Calculated properties

Crystal; System; Functional; Ru-C distance in the transition state (breaking bond) [Å]; Magnitude of the transition state's imaginary frequency (rigid slab) [cm-1]; Net Bader charge on the adsorbate in the transition state [e]; Zero-point correction to the forward barrier [eV]
conversion of adsorbed Ru(acac)2(CO)2 into adsorbed Ru(acac)2(CO) plus adsorbed CO on Ru(0001) covered beforehand with 15.7 Zn per nm²; 1.59 nm² cell, acac: acetylacetonate; rev-vdW-DF2; 2.47; 125; -0.79; -0.09